Calculated properties

LAK on r2SCAN geometries gives an O atom (bonded to 3 Ga; 3.48 Å from the defect) at an O vacancy (charge +2; the missing O was bonded to 2 Ga and 1 Zn; nearest metals Ga at 2.0 Å, Ga at 2.3 Å, Zn at 2.5 Å, Ga at 3.1 Å and Ga at 3.4 Å) in amorphous Ga-Zn oxide (Ga:Zn = 2:1) (remark: such values missed their lab check; a learned potential made the glass; includes a lasting rearrangement of the glass) a ¹⁷O C_Q of 4.78 MHz. rev-vdW-DF2//r2SCAN+rVV10 predicts that a neutral Sb atom on Si's site in 2×1-reconstructed, hydrogen-passivated silicon (001) surface under +1.5% epitaxial strain (in-plane supercell area of 2.44 nm²) (remark: r2SCAN+rVV10 missed its lab check; a state is metallic, and so sensitive to the k-mesh) has an E_seg (9th → 6th atomic layer), negative when favorable of -0.01 eV and a segregation energy from the ninth atomic layer to the top atomic layer, with that site's H gone to the gas as ½ H2 (negative if favourable) of -1.21 eV. HSE06 on r2SCAN geometries predicts that one impact of a neutral 5 eV H atom on reconstructed variant of F-bearing amorphous Al2O3 (normal incidence, aimed 0.1 Å from the highest Al atom, on a line passing 0.84 Å from an F 1.3 Å above the top and 0.10 Å from an Al at the top, slab at 0 K, at the moment of greatest force on the projectile) (remark: not checked against measurements; one trajectory, not a mean; a learned potential made the glass) has a P.E. w.r.t. the resting slab and a non-interacting projectile of 2.52 eV. DFT-r2SCAN gives an O atom (bonded to 1 In and 3 Zn; 3.36 Å from the defect) at interstitial H (charge +1; as a hydroxyl; nearest metals Zn at 2.4 Å, Zn at 2.4 Å, Zn at 2.6 Å, In at 2.6 Å and In at 2.9 Å) in amorphous In-Zn mixed oxide with a molar In-to-Zn ratio of 1:3 (remark: such values missed their lab check; a learned potential made the glass) a ¹⁷O C_Q of -1.48 MHz and a quadrupolar asymmetry parameter ηQ of 0.84.